DFT results

Q: What does SevenNet-l3i5 (machine-learned potential) give for indium monobismuthide(101) surface [P4/nmm, no. 129] (13.8 Å slab)?
A: The surface energy is 0.24 J/m2.

Q: What does r²SCAN give for Ag3TeSe4(110) surface [Pmn2_1, no. 31] (11.0 Å slab)?
A: The electron affinity is 5.16 eV.

Q: What does HSEsol give for TiCoPt2Al2 [Pm, no. 6]?
A: The calculated band gap is 0.00 eV.

Task: estimate the PBEsol result for CsZnAs(11-20) surface [P-6m2, no. 187] (8.4 Å slab).
Answer: ionization energy 3.40 eV

Task: estimate the HSE06 result for Hf3Si [Pm-3m, no. 221].
Answer: density of states within about 0.2 eV of the Fermi level 0.561 states/eV per atom and mean Fermi velocity 4.889 10⁵ m/s

Task: estimate the BEEF-vdW result for NbZn7Se8 [Cm, no. 8] (close dopant pair) (remark: doubtful: it includes the strain energy of another functional's geometry).
Answer: interaction energy of the pair (negative for attraction) -0.500 eV

Task: estimate the PET-MAD-S 1.6 (machine-learned potential) result for Li2HgHF6 [C2/m, no. 12].
Answer: lowest optical phonon at the zone centre (negative if imaginary) 112.2 cm⁻¹

Task: estimate the HSE06 result for ordered Hg0.5Zn0.5S [I-42d, no. 122].
Answer: calculated band gap 1.55 eV